At the a collision-limit estimate on CCSD(T)//PBE0-D3(BJ) with Lindemann falloff level, the gas-phase reaction Al(iPr-amd)(CH3)2 → Al(CH3CH(CH3)NC(CH3)NCHCH3)(CH3)2 + CH3 (iPr-amd: N,N'-diisopropylacetamidinate) (remark: not checked against measurements) shows an upper-limit log10 k (k in s⁻¹) at 300 °C with 100 Pa of N2 as bath gas of -10.0.
At the a collision-limit estimate on ωB97M-V//PBE0-D3(BJ) with Lindemann falloff level, the gas-phase reaction ZrCl3 → ZrCl2 + Cl (remark: not checked against measurements; a ground state's spin is unsure) shows an upper-limit log10 k (k in s⁻¹) at 300 °C with 100 Pa of N2 as bath gas of -32.4.
According to a collision-limit estimate on r²SCAN-D4//PBE0-D3(BJ) with Lindemann falloff, the gas-phase reaction Al(CH3CH(CH2)CH3)2(CH3) → Al(CH3CH(CH2)CH3)2 + CH3 (remark: not checked against measurements) has an upper-limit log10 k (k in s⁻¹) at 300 °C with 100 Pa of N2 as bath gas of -11.4.
According to a collision-limit estimate on ωB97M(2)//PBE0-D3(BJ) with Lindemann falloff, the gas-phase reaction Co(Me-amd)2 → Co(Me-amd) + Me-amd (Me-amd: N,N'-dimethylacetamidinate) (remark: not checked against measurements; a ground state's spin is unsure) has an upper-limit log10 k (k in s⁻¹) at 300 °C with 100 Pa of N2 as bath gas of -16.0.
According to a collision-limit estimate on r²SCAN-D4//PBE0-D3(BJ) with Lindemann falloff, the gas-phase reaction AlH2(iPr-amd) → AlH2(CH3CH(CH3)NC(CH3)NCHCH3) + CH3 (iPr-amd: N,N'-diisopropylacetamidinate) (remark: not checked against measurements; a structure keeps a stray imaginary mode) has an upper-limit log10 k (k in s⁻¹) at 300 °C with 100 Pa of N2 as bath gas of -6.1.
At the a collision-limit estimate on ωB97M(2)//PBE0-D3(BJ) with Lindemann falloff level, the gas-phase reaction CH3NCNCH3 → CH3NC + CH3N (remark: not checked against measurements; the products need a change of spin) shows an upper-limit log10 k (k in s⁻¹) at 300 °C with 100 Pa of N2 as bath gas of -11.7.
At the a collision-limit estimate on ωB97M(2)//PBE0-D3(BJ) with Lindemann falloff level, the gas-phase reaction MoH2Cp2 → MoH2Cp + Cp (remark: not checked against measurements; far from the other functionals; a ground state's spin is unsure; the products need a change of spin) shows an upper-limit log10 k (k in s⁻¹) at 300 °C with 100 Pa of N2 as bath gas of -26.4.
At the a collision-limit estimate on CCSD(T)//PBE0-D3(BJ) with Lindemann falloff level, the gas-phase reaction Ta(CH3)3Cl2 → Ta(CH3)3Cl + Cl (remark: not checked against measurements) shows an upper-limit log10 k (k in s⁻¹) at 300 °C with 100 Pa of N2 as bath gas of -20.2.
At the a collision-limit estimate on ωB97M-V//PBE0-D3(BJ) with Lindemann falloff level, the gas-phase reaction CF2CCHC(CF2)OH → CF2CCHC(CF2)O + H (remark: not checked against measurements) shows an upper-limit log10 k (k in s⁻¹) at 300 °C with 100 Pa of N2 as bath gas of -13.7.
According to a collision-limit estimate on ωB97M(2)//PBE0-D3(BJ) with Lindemann falloff, the gas-phase reaction Mo(C6H6)(CO)3 → Mo(C6H6)(CO)2 + CO (remark: not checked against measurements) has an upper-limit log10 k (k in s⁻¹) at 300 °C with 100 Pa of N2 as bath gas of -1.3.
According to a collision-limit estimate on ωB97M(2)//PBE0-D3(BJ) with Lindemann falloff, the gas-phase reaction Ir(acac)(cod) → Ir(cyclo[CH2CH2CHCHCH2CHCHCH])(acac) + H (acac: acetylacetonate, cod: 1,5-cyclooctadiene) (remark: not checked against measurements) has an upper-limit log10 k (k in s⁻¹) at 300 °C with 100 Pa of N2 as bath gas of -17.4.
At the a collision-limit estimate on r²SCAN-D4//PBE0-D3(BJ) with Lindemann falloff level, the gas-phase reaction AlH2(CH2CHCH2) → AlH2 + CH2CHCH2 (remark: not checked against measurements) shows an upper-limit log10 k (k in s⁻¹) at 300 °C with 100 Pa of N2 as bath gas of -6.4.
According to a collision-limit estimate on PBE0-D3(BJ) with Lindemann falloff, the gas-phase reaction SiHCl3 → SiCl3 + H (remark: not checked against measurements) has an upper-limit log10 k (k in s⁻¹) at 300 °C with 100 Pa of N2 as bath gas of -17.6.
According to a collision-limit estimate on ωB97M(2)//PBE0-D3(BJ) with Lindemann falloff, the gas-phase reaction WOF → WF + O (remark: not checked against measurements) has an upper-limit log10 k (k in s⁻¹) at 300 °C with 100 Pa of N2 as bath gas of -59.3.
According to a collision-limit estimate on r²SCAN-D4//PBE0-D3(BJ) with Lindemann falloff, the gas-phase reaction Al(MeCp) → Al + MeCp (remark: not checked against measurements) has an upper-limit log10 k (k in s⁻¹) at 300 °C with 100 Pa of N2 as bath gas of -16.3.
At the a collision-limit estimate on PBE0-D3(BJ) with Lindemann falloff level, the gas-phase reaction Al(hfac)(CH3)2 → Al(hfac)(CH3) + CH3 (hfac: hexafluoroacetylacetonate) (remark: not checked against measurements) shows an upper-limit log10 k (k in s⁻¹) at 300 °C with 100 Pa of N2 as bath gas of -4.4.
According to a collision-limit estimate on PBE0-D3(BJ) with Lindemann falloff, the gas-phase reaction Ir(MeCp)(cod) → Ir(MeCp) + cod (cod: 1,5-cyclooctadiene) (remark: not checked against measurements; the products need a change of spin) has an upper-limit log10 k (k in s⁻¹) at 300 °C with 100 Pa of N2 as bath gas of -24.1.
At the a collision-limit estimate on ωB97M(2)//PBE0-D3(BJ) with Lindemann falloff level, the gas-phase reaction Al(CH3CH(CH3)O)I2 → AlI2 + CH3CH(CH3)O (remark: not checked against measurements) shows an upper-limit log10 k (k in s⁻¹) at 300 °C with 100 Pa of N2 as bath gas of -23.1.
According to a collision-limit estimate on CCSD(T)//PBE0-D3(BJ) with Lindemann falloff, the gas-phase reaction WO2Cl2 → WO2Cl + Cl (remark: not checked against measurements) has an upper-limit log10 k (k in s⁻¹) at 300 °C with 100 Pa of N2 as bath gas of -23.5.
According to a collision-limit estimate on PBE0-D3(BJ) with Lindemann falloff, the gas-phase reaction Al(EtCp)Cl2 → Al(cyclo[C(CH2)CHCHCHCH])Cl2 + CH3 (remark: not checked against measurements) has an upper-limit log10 k (k in s⁻¹) at 300 °C with 100 Pa of N2 as bath gas of -10.7.
At the a collision-limit estimate on PBE0-D3(BJ) with Lindemann falloff level, the gas-phase reaction CH3C(CH2)CH3 → CH3C(CH2)CH2 + H (remark: not checked against measurements) shows an upper-limit log10 k (k in s⁻¹) at 300 °C with 100 Pa of N2 as bath gas of -14.7.
At the a collision-limit estimate on CCSD(T)//PBE0-D3(BJ) with Lindemann falloff level, the gas-phase reaction Al(CH3O)Cl2 → AlCl2 + CH3O (remark: not checked against measurements) shows an upper-limit log10 k (k in s⁻¹) at 300 °C with 100 Pa of N2 as bath gas of -25.0.
According to a collision-limit estimate on r²SCAN-D4//PBE0-D3(BJ) with Lindemann falloff, the gas-phase reaction HfCpCl3 → HfCpCl2 + Cl (remark: not checked against measurements) has an upper-limit log10 k (k in s⁻¹) at 300 °C with 100 Pa of N2 as bath gas of -26.4.
According to transition-state theory on ωB97M-V with Lindemann falloff, the gas-phase reaction Ni(Me-amd)2 → NiH(Me-amd) + CH3NC(CH3)NCH2 (Me-amd: N,N'-dimethylacetamidinate) (remark: this method missed its lab check on main-group rates; the saddle lies below the separated products; unsure, as CCSD(T) disagrees; a ground state's spin is unsure; a bond opens before this saddle, over an unknown barrier; the products need a change of spin) has an upper-limit log10 k (k in s⁻¹) at 300 °C with 100 Pa of N2 as bath gas of -2.3.
According to a collision-limit estimate on CCSD(T)//PBE0-D3(BJ) with Lindemann falloff, the gas-phase reaction WOBr3 → WOBr2 + Br (remark: not checked against measurements; a ground state's spin is unsure) has an upper-limit log10 k (k in s⁻¹) at 300 °C with 100 Pa of N2 as bath gas of -11.7.
At the a collision-limit estimate on ωB97M-V//PBE0-D3(BJ) with Lindemann falloff level, the gas-phase reaction TaH3Cp2 → TaH2Cp2 + H (remark: not checked against measurements) shows an upper-limit log10 k (k in s⁻¹) at 300 °C with 100 Pa of N2 as bath gas of -6.9.
At the a collision-limit estimate on ωB97M(2)//PBE0-D3(BJ) with Lindemann falloff level, the gas-phase reaction Al(C2H5)3 → Al(C2H5)2 + C2H5 (remark: not checked against measurements) shows an upper-limit log10 k (k in s⁻¹) at 300 °C with 100 Pa of N2 as bath gas of -9.8.
According to a collision-limit estimate on CCSD(T)//PBE0-D3(BJ) with Lindemann falloff, the gas-phase reaction Zn(N(CH3)2)(C2H5) → Zn(N(CH3)2) + C2H5 (remark: not checked against measurements) has an upper-limit log10 k (k in s⁻¹) at 300 °C with 100 Pa of N2 as bath gas of -8.7.
At the a collision-limit estimate on PBE0-D3(BJ) with Lindemann falloff level, the gas-phase reaction CH3CH2CCH → CH3CHCCH + H (remark: not checked against measurements) shows an upper-limit log10 k (k in s⁻¹) at 300 °C with 100 Pa of N2 as bath gas of -14.3.
At the a collision-limit estimate on ωB97M-V//PBE0-D3(BJ) with Lindemann falloff level, the gas-phase reaction Ru(CO)4 → Ru(CO)3 + CO (remark: not checked against measurements) shows an upper-limit log10 k (k in s⁻¹) at 300 °C with 100 Pa of N2 as bath gas of 2.4.
At the a collision-limit estimate on ωB97M(2)//PBE0-D3(BJ) with Lindemann falloff level, the gas-phase reaction RhH(CO)4 → RhH(CO)3 + CO (remark: not checked against measurements) shows an upper-limit log10 k (k in s⁻¹) at 300 °C with 100 Pa of N2 as bath gas of 5.9.
According to a collision-limit estimate on CCSD(T)//PBE0-D3(BJ) with Lindemann falloff, the gas-phase reaction Cl2 → 2 Cl (remark: not checked against measurements) has an upper-limit log10 k (k in s⁻¹) at 300 °C with 100 Pa of N2 as bath gas of -13.7.